First-principles data

HSE06 gives Co3CuNi4 (Cm, no. 8) (+3% biaxial strain in the (001) plane, other dimensions held) (remark: doubtful: the cells may be in different spin or electronic states, so their differences needn't come from the stated change) a density of states within about 0.2 eV of the Fermi level of 0.254 states/eV per atom, a spin polarisation near the Fermi level of -15.20 % and a largest spin moment on one atom of 2.225 μB.

optPBE-vdW gives MoPd4Ag (Pmmm, no. 47) (+2.4% biaxial strain in the (010) plane) a density of states within about 0.2 eV of the Fermi level of 0.611 states/eV per atom, an energy relative to the unstrained cell of 9.751 meV/atom and a mean in-plane stress, positive in tension of 3.908 GPa.

r2SCAN gives Mg3RuPd2InGe2 (Amm2) a density of states within about 0.2 eV of the Fermi level of 0.400 states/eV per atom, a shear modulus (Hill average) of 38.71 GPa, a Young's modulus (Hill average) of 103.5 GPa, a Poisson's ratio (Hill average) of 0.336, a longitudinal speed of sound in a polycrystal of 4.705 km/s and a transverse speed of sound in a polycrystal of 2.337 km/s.

r2SCAN gives Co3RuAl2 (Cm, no. 8) (on the lattice of Co3NiAl2) a density of states within about 0.2 eV of the Fermi level of 0.526 states/eV per atom, a spin polarisation near the Fermi level of -9.43 % and a largest spin moment on one atom of 1.601 μB.